First-principles data

Au2PbSb (space group P-6m2), (10-10) surface | BEEF-vdW, on RPBE's structures | E_ads of COOH (BEEF-vdW) -0.22 eV | BEEF-vdW adsorption energy difference (COOH minus HCOO) 0.69 eV | E_ads of HCOO (BEEF-vdW) -0.91 eV
CaCu2In (space group Pmma), (100) surface, slab: large | BEEF-vdW, on RPBE's structures | E_ads of COOH (BEEF-vdW) -1.55 eV | E_ads of HCOO (BEEF-vdW) -2.98 eV | BEEF-vdW adsorption energy difference (COOH minus HCOO) 1.43 eV
GaFeMn (space group Pnma, No. 62), (210) slab | BEEF-vdW, on RPBE's structures | E_ads of COOH (BEEF-vdW) -1.16 eV | BEEF-vdW adsorption energy difference (COOH minus HCOO) 0.58 eV | E_ads of HCOO (BEEF-vdW) -1.74 eV